| Formula | Case | Theory | Remark | Result |
|---|---|---|---|---|
| formation of WOCl2 and CO2 from WO2Cl2 and CO by gas-phase O-atom transfer | - | PW6B95-D3(BJ)//ωB97X-D3(BJ) | the same calculation in ωB97M-V missed its lab check on transition metals' reaction enthalpies; strong spin-orbit coupling is left out | reaction enthalpy at 298 K 114.9 kJ/mol |
| the gas-phase ligand exchange Rh(CH2CHCH2)3 + BCl3 → Rh(CH2CHCH2)2Cl + BCl2CH2CHCH2 | - | PW6B95-D3(BJ)//ωB97X-D3(BJ) | not checked against measurements | reaction enthalpy at 298 K 17.1 kJ/mol |
| gas-phase reaction Hf(OtBu)4 → Hf(OH)(OtBu)3 + Me2C=CH2 | - | ωB97M-V//PBE0-D3(BJ) | not checked against measurements | reaction enthalpy at 298 K 72.7 kJ/mol; Gibbs energy of reaction at 298 K and 1 bar 20 kJ/mol; Gibbs energy of reaction at 500 K and 1 bar -19 kJ/mol; Gibbs energy of reaction at 700 K and 1 bar -58 kJ/mol |
| gas-phase reaction AlH(CH3)Br → AlHBr + CH3 | - | r2SCAN+rVV10//PBE0-D3(BJ) | not checked against measurements | reaction enthalpy at 298 K 317.6 kJ/mol |
| gas-phase reaction Bi(NMe2)3 + HF → BiF(NMe2)2 + HNMe2 | - | r2SCAN-D4//PBE0-D3(BJ) | not checked against measurements | reaction enthalpy at 298 K -75.0 kJ/mol |
| gas-phase reaction MoOF4 + Si(OH)(OSiH3)3 → Mo(OSi(OSiH3)3)(OH)F4 | second reactant: a molecular model of a lone silanol; surface modeled: silica | PBE0-D3(BJ)//ωB97X-D3(BJ) | not checked against measurements | reaction enthalpy at 298 K 8.1 kJ/mol |
| gas-phase ligand exchange Pt(CH3)2(cod) + Si2H6 → PtH(CH3)(cod) + CH3SiH2SiH3 | cod: 1,5-cyclooctadiene | ωB97M-V//ωB97X-D3(BJ) | not checked against measurements | reaction enthalpy at 298 K -35.7 kJ/mol; Gibbs energy of reaction at 100 °C and 1 bar -45.7 kJ/mol; Gibbs energy of reaction at 200 °C and 1 bar -48.2 kJ/mol; Gibbs energy of reaction at 300 °C and 1 bar -50.7 kJ/mol; Gibbs energy of reaction at 400 °C and 1 bar -53.2 kJ/mol |
| addition channel of the gas-phase WOF4 + H2 reaction leading to WH(OH)F4 | - | PBE0-D3(BJ)//ωB97X-D3(BJ) | not checked against measurements | reaction enthalpy at 298 K 100.0 kJ/mol |
| gas-phase protolysis Rh(cod)Cp + HCl → Rh(cod)Cl + CpH | cod: 1,5-cyclooctadiene | PW6B95-D3(BJ)//ωB97X-D3(BJ) | the same calculation in ωB97M-V missed its lab check on transition metals' reaction enthalpies | reaction enthalpy at 298 K 74.9 kJ/mol |
| the gas-phase reaction Ta(NEt)Et3 → Ta(NEt)HEt2 + C2H4 | - | PBE0-D3(BJ) | not checked against measurements | reaction enthalpy at 298 K 134.4 kJ/mol; reaction entropy at 298 K and 1 bar 137 J/(mol K) |
| gas-phase reaction MoO(OtBu)4 → MoO(OH)(OtBu)3 + Me2C=CH2 | - | ωB97M(2)//PBE0-D3(BJ) | not checked against measurements | reaction enthalpy at 298 K 64.2 kJ/mol |
| gas-phase reaction Al(CH3CH(CH3)O)(CH3)2 + Si(OH)(NH2)3 → Al(CH3CH(CH3)O)(OSi(NH2)3)(CH3) + CH4 | second reactant: a molecular model of a silanol on nitride; surface modeled: silicon nitride | PBE0-D3(BJ)//ωB97X-D3(BJ) | not checked against measurements; the new group bends back onto the metal, which a surface may not allow | reaction enthalpy at 298 K -204.5 kJ/mol |
| gas-phase reaction CH3NCHC(CH2)OH → CH2C(OH)CHN + CH3 | - | RPBE//PBE0-D3(BJ) | - | reaction enthalpy at 298 K 301.4 kJ/mol |
| gas-phase reaction WO2Br2 → WO2Br + Br | - | ωB97M-V//PBE0-D3(BJ) | not checked against measurements | reaction enthalpy at 298 K 364.4 kJ/mol |
| the gas-phase protolysis Cu(acac)2 + HI → Cu(acac)I + Hacac | Hacac: acetylacetone (enol), acac: acetylacetonate | PBE0-D3(BJ)//ωB97X-D3(BJ) | the same calculation in ωB97M-V missed its lab check on transition metals' reaction enthalpies | reaction enthalpy at 298 K -19.9 kJ/mol |
| the gas-phase protolysis GeCl4 + HCOOH → GeCl3OCHO + HCl | - | CCSD(T)//ωB97X-D3(BJ) | - | reaction enthalpy at 298 K 26.4 kJ/mol |
| gas-phase reaction SiCl(CH3)3 + Si(OCH3)(OSiH3)3 → Si(CH3)3(OSi(OSiH3)3) + CH3Cl | second reactant: a molecular model of a methoxy group; surface modeled: silica | r2SCAN-D4//ωB97X-D3(BJ) | not checked against measurements | reaction enthalpy at 298 K -41.8 kJ/mol |
| gas-phase reaction Al(iPr-amd)Cl2 → AlHCl2 + CH3CH(CH3)NC(CH3)NC(CH3)CH3 | iPr-amd: N,N'-diisopropylacetamidinate | rev-vdW-DF2//PBE0-D3(BJ) | not checked against measurements | reaction enthalpy at 298 K 287.9 kJ/mol |
| gas-phase reaction SiMe3(OMe) + H2O → SiMe3(OH) + MeOH | - | PBE0-D3(BJ) | not checked against measurements | reaction enthalpy at 298 K 3.9 kJ/mol; reaction entropy at 298 K and 1 bar 15 J/(mol K) |
| gas-phase reaction Ti(CH3CH(CH3)O)4 → Ti(CH3CH(CH2)O)(CH3CH(CH3)O)2 + CH3CH(CH3)OH | - | RPBE//PBE0-D3(BJ) | not checked against measurements | reaction enthalpy at 298 K 174.1 kJ/mol |
| gas-phase reaction RuO4 + B(OH)(OSiH3)2 → RuO3(OB(OSiH3)2)(OH) | second reactant: a molecular model of boron's hydroxyl; surface modeled: silica | ωB97M-V//ωB97X-D3(BJ) | not checked against measurements; a species has a lower, rearranged form | reaction enthalpy at 298 K 112.9 kJ/mol; Gibbs energy of reaction at 100 °C and 1 bar 172.4 kJ/mol; Gibbs energy of reaction at 200 °C and 1 bar 189.4 kJ/mol; Gibbs energy of reaction at 300 °C and 1 bar 206.4 kJ/mol; Gibbs energy of reaction at 400 °C and 1 bar 223.3 kJ/mol |
| gas-phase reaction ZnBr2 → ZnBr + Br | - | r2SCAN-D4//PBE0-D3(BJ) | - | reaction enthalpy at 298 K 371.0 kJ/mol |
| gas-phase reaction GaEt3 + H2O → GaEt2(OH) + C2H6 | - | ωB97M-V//PBE0-D3(BJ) | not checked against measurements | reaction enthalpy at 298 K -88.5 kJ/mol; Gibbs energy of reaction at 298 K and 1 bar -90 kJ/mol; Gibbs energy of reaction at 500 K and 1 bar -92 kJ/mol; Gibbs energy of reaction at 700 K and 1 bar -94 kJ/mol |
| the gas-phase reaction OCHNCO → NHCO + CO | - | r2SCAN-D4//PBE0-D3(BJ) | not checked against measurements | reaction enthalpy at 298 K 28.7 kJ/mol |